NbTa$_{4}$Mo [No. 12], on the lattice of NbW4Mo by MACE-MPA-0 (machine-learned potential) -> Voigt–Reuss–Hill shear modulus 73.98 GPa, aggregate Young's modulus Y (VRH) 207.8 GPa, polycrystalline Poisson's ratio ν (Hill average) 0.405, aggregate compressional wave velocity V$_{P}$ 5.465 km/s, transverse sound velocity v$_{t}$ of the polycrystalline aggregate 2.187 km/s, Debye characteristic temperature from elastic data 290.7 K
NaCu$_{2}$SbS$_{4}$ [No. 121] by DFT-HSE06 -> theoretical direct band gap 1.416 eV
Ta2SnO6 [C2/c], -3% biaxial strain in the (010) plane by DFT-r2SCAN -> theoretical VBM–CBM gap 2.23 eV
Fe$_{3}$Ni$_{2}$ [No. 164] by EAM (force field) -> atomic volume 13.4 Å3/atom
Ti3VO8 [Immm] by DFT-r2SCAN -> maximum spin magnetic moment on a single atom 0.853 μB
Ti$_{2}$Cu$_{3}$ [No. 129], +3.6% biaxial strain in the (001) plane, other dimensions held by DFT-r2SCAN -> total magnetic moment per atom 0.08 Bohr magnetons per atom
H$_{4}$MnO$_{2}$Cl$_{2}$ [No. 12], +3% uniaxial strain along [001] by DFT-r2SCAN (remark: not the ground state) -> total magnetic moment per atom 0.56 Bohr magnetons per atom
C$_{14}$H$_{24}$N$_{2}$NiO$_{15}$P$_{4}$ [No. 15] by DFT-r2SCAN -> maximum spin magnetic moment on a single atom 1.687 μB
Sn$_{3}$MgS$_{4}$ [No. 221] by DFT-PBEsol -> polycrystalline Poisson's ratio ν (Hill average) 0.279, aggregate compressional wave velocity V$_{P}$ 4.759 km/s, transverse sound velocity v$_{t}$ of the polycrystalline aggregate 2.634 km/s, Debye characteristic temperature from elastic data 309.9 K
TaNb$_{6}$ [No. 139] by HISS -> theoretical VBM–CBM gap 0.00 eV
MoCo$_{2}$Ti [No. 139], at 2.5 GPa by DFT-r2SCAN -> theoretical VBM–CBM gap 0.00 eV
Ba$_{3}$FeSn$_{2}$O$_{9}$ [No. 164], -0.8% uniaxial strain along [11-20] by DFT-HSE06 -> total magnetic moment per atom 0.27 Bohr magnetons per atom